Computed values

When Cd<sub>4</sub>HgSeTe<sub>4</sub> (Cm) is calculated with TM (remark: doubtful: the gap is so narrow that the bands may be inverted), the electron effective mass is 0.04 electron masses.

When A15 Nb<sub>3</sub>Ge is calculated with PBEsol, the bulk modulus is 189 GPa.

We ran HSE06 on a Mg atom occupying a Pd lattice site (Mg<sub>Pd</sub>) in cubic PdSe<sub>2</sub> (site fraction 1/8) and found that its density of states within about 0.4 eV of the Fermi level is 0.412 states/eV per atom.

When a neutral Cl monovacancy (V<sub>Cl</sub>) in KCl (K-rich environment, 32 atoms per supercell) is calculated with PET-OMat-S (machine-learned potential), the formation energy is 0.3 eV.